Simulation summary

We ran DFT-HSE06 on Ge on the P site (next to 2 Al and 2 B) in GaAl3B2P6 (C2, no. 5) (1 of 18 replaced) (remark: doubtful) and found that its theoretical widest gap near the Fermi level is 0.429 eV.

We ran DFT-r2SCAN on TiTaRuCo5 (Pmm2, no. 25) and found that its lattice constant a is 3.622 Å, its lattice constant b is 3.625 Å and its lattice constant c is 7.247 Å.

We ran BEEF-vdW on I on the Se site (next to 3 Nb) in NbMo3S4Se4 (P-6m2, no. 187) (1 of 16 replaced) and found that its density of states within about 0.4 eV of the Fermi level is 0.211 states/eV per atom.

We ran DFT-PBEsol on Ti8In (I4/mmm, no. 139) and found that its elastic constant C33 is 133.3 GPa, its elastic constant C44 is 88.17 GPa, its Poisson's ratio (Hill average) is 0.314, its longitudinal speed of sound in a polycrystal is 5.789 km/s, its transverse speed of sound in a polycrystal is 3.012 km/s and its elastic Debye temperature is 389.5 K.

We ran DFT-r2SCAN on Ga4AlP5 (R3m) and found that its formation energy is -0.57 eV/atom.

When a neutral vacancy on the Ti sublattice (site 2 of 3) in Ti5Ga2N3 (R-3m, no. 166) (40-atom simulation cell, with respect to the elemental phases) is calculated with DFT-PBEsol, the formation energy is 3.63 eV.

When a slab model of the (100) surface of W5Mo4 (thickness: approx. 9 Å) is calculated with BLYP, the density of states within about 0.2 eV of the Fermi level is 1.030 states/eV per atom.

When YPt5Al2 (I4/mmm) is calculated with optB88-vdW, the density of states within about 0.2 eV of the Fermi level is 0.219 states/eV per atom.

We ran r²SCAN+D3(BJ)-ATM on a neutral V interstitial in RbVP2S7 (C2) (33-atom cell, from the pure elements) (remark: doubtful: a label or description may not fit the structure that was computed) and found that its formation energy is 0.06 eV.

We ran OFR2 on a (100) film of SrZn2Al2 (about 8 Å thick (on the ordered crystal's own axes), with Ga for the outermost Al) and found that its theoretical band gap is 0.00 eV.

We ran DFT-PBEsol on a Ni2CuIn(100) slab (I4/mmm, no. 139) (film 7.7 angstroms in thickness) and found that its surface energy is 1.74 J/m2.

When a SrYAgSSe2(110) slab (Cmcm, no. 63) (film 7.8 angstroms in thickness) is calculated with PET-OMat-S+D3(BJ) (machine-learned potential), the surface energy is 0.87 J/m2.

When Cu on the Si site in Co2HfSi2 (I4/mmm, no. 139) (1 of 10 replaced) is calculated with DFT-PBEsol, the density of states within about 0.4 eV of the Fermi level is 0.581 states/eV per atom.

We ran B1WC on cubic sodium tetraselenophosphate and found that its theoretical widest gap near the Fermi level is 2.134 eV and its theoretical gap between filled and empty levels is 2.134 eV.

We ran rMGGAC on VPt (P4/mmm, no. 123) and found that its density of states within about 0.2 eV of the Fermi level is 0.727 states/eV per atom and its mean Fermi velocity is 4.158 10⁵ m/s.

We ran r²SCAN+D3(BJ)-ATM on TaW2Mo (P4mm, no. 99) and found that its volume is 16.2 Å³/atom.

When Si on the As site (site 4 of 4) in In6GaP3As4 (R3m, no. 160) (1 of 16 replaced) is calculated with DFT-r2SCAN, the substitution energy is 1.73 eV.

When Sn2SeSC2N2F2 (Pmn21, no. 31) is calculated with optPBE-vdW, the theoretical band gap is 2.69 eV.

We ran HISS on HfRuCoAl (Imm2) and found that its volume is 14.1 Å³/atom.

When Na substituting for Hg in Cu2HgSnS2Te2 (Fmm2) (1 in 4) is calculated with DFT-PBEsol, the density of states within about 0.4 eV of the Fermi level is 0.311 states/eV per atom.

When a Ba2Pt2Al(10-10) slab (R-3m, no. 166) (film 6.3 angstroms in thickness) is calculated with DFT-PBEsol, the work function is 2.91 eV.

When Ca2Sc2Sb2P (I4/mmm, no. 139) is calculated with MACE-MPA-0 (machine-learned potential), the elastic constant C44 is 20.49 GPa, the Poisson's ratio (Hill average) is 0.248, the longitudinal speed of sound in a polycrystal is 4.946 km/s, the transverse speed of sound in a polycrystal is 2.864 km/s and the elastic Debye temperature is 314.0 K.

We ran BLYP on Fe3Ga2 (R-3m, no. 166) and found that its magnetic moment is 1.25 μB/atom.

We ran r²SCAN+SOC on an AgCu2Al(100) slab (Pmmn, no. 59) (film 12.9 angstroms in thickness) and found that its surface energy is 1.32 J/m2.

When a PdNiGe(10-10) slab (P-62m, no. 189) (film 5.4 angstroms in thickness) is calculated with HSE12s, the theoretical band gap is 0.00 eV.

When a TiNbMoCo(100) slab (Imm2, no. 44) (film 6.4 angstroms in thickness) is calculated with MACE-MPA-0 (machine-learned potential), the surface energy is 2.33 J/m2.

When HfTi3Cr2Ir2 (I4mm, no. 107) is calculated with DFT-r2SCAN, the volume is 14.8 Å³/atom.

When P substituting for Ge (site 3 of 5) in SnGe5Si8 (Imm2) (1 in 10) is calculated with DFT-r2SCAN (remark: doubtful), the substitution energy is 0.53 eV.

When Ga on the Zn site in BeZn3Te4 (P-43m, no. 215) (1 of 12 replaced) is calculated with DFT-HSE06, the theoretical widest gap near the Fermi level is 1.681 eV and the theoretical gap between filled and empty levels is 0.000 eV.

When Cl on the Se site (next to 1 Mo and 2 Ti) in TiMo2NbSe8 (Pmm2, no. 25) (1 of 16 replaced) is calculated with rev-vdW-DF2, the density of states within about 0.4 eV of the Fermi level is 0.557 states/eV per atom.

We ran HSEsol on CaFe3O4 (Pm-3m, no. 221) and found that its magnetic moment is 1.50 μB/atom.

We ran rMS-RPBEl on Cr substituting for W in TaWMoP3 (R3) (1 in 4) (remark: doubtful: it includes the strain energy of another functional's geometry) and found that its substitution energy is 0.32 eV.